Computed values

[r²SCAN] hexagonal PdScP (P-62m, #189), (10-10) surface, t_film = 17.0 Å: surface energy = 1.77 J/m²
[GGA-PBEsol] RbNa2NiO2 (I4/mmm), (100) surface, 6.9 Å film: surface energy = 0.43 J/m²
[PET-OMAD-S (machine-learned potential)] monoclinic Ti2Te3 (C2/m, #12), (100) surface, t_film = 12.0 Å: surface energy = 0.21 J/m²
[HSE] InAl2As3 (Pmn21), (100) surface, 8.2 Å film: surface energy = 0.68 J/m²
[r²SCAN] tetragonal Ga5AgMg4 (P4/mmm, #123), (101) surface, t_film = 8.9 Å (remark: doubtful): surface energy = 0.81 J/m²
[HSE] tetragonal Ga3In2Sb5 (I-4m2, #119), (100) surface, t_film = 6.7 Å: surface energy = 0.50 J/m²
[BEEF-vdW] orthorhombic ZnTe (zinc telluride) (Pmmn, #59), (010) surface, t_film = 6.6 Å: surface energy = 0.15 J/m² [lab value: ZnTe (F-43m): surface energy = 0.56 J/m² ((110) face, fracture energy, fracture experiments)]
[HSE] Sc3Ta2NbC6 (C2/m), (010) surface, 14.3 Å film (remark: doubtful: it includes the strain energy of another functional's geometry): surface energy = 3.35 J/m²
[GGA-PBEsol] tetragonal Ni2PtFe (I-4m2, #119), (100) surface, t_film = 3.6 Å: surface energy = 2.53 J/m²
[GGA-PBEsol] tetragonal NbLaNaKO5 (P4/nmm, #129), (100) surface, t_film = 8.6 Å: surface energy = 0.81 J/m²
[GGA-PBEsol] rhombohedral Pd3S2 (R32, #155), (10-11) surface, t_film = 17.5 Å: surface energy = 0.68 J/m²
[PET-OMAD-S (machine-learned potential)] rhombohedral SrGe2 (strontium digermanide) (R-3m, #166), (11-20) surface, t_film = 6.2 Å: surface energy = 0.58 J/m²
[r2SCAN+D3(BJ)-ATM] VRu4Ge3 (I4/mmm), (100) surface, 10.6 Å film (remark: doubtful: it includes the strain energy of another functional's geometry): surface energy = 1.64 J/m²
[r²SCAN] orthorhombic CuPdMg3 (Cmcm, #63), (100) surface, t_film = 6.7 Å: surface energy = 1.05 J/m²
[r2SCAN+D3(BJ)-ATM] Zr2VC (P63/mmc), (11-20) surface, 4.8 Å film (remark: doubtful): surface energy = 2.15 J/m²
[SCAN+rVV10] tetragonal Al3Au4 (I4/mmm, #139), (110) surface, t_film = 7.3 Å (remark: doubtful: it includes the strain energy of another functional's geometry): surface energy = 0.99 J/m²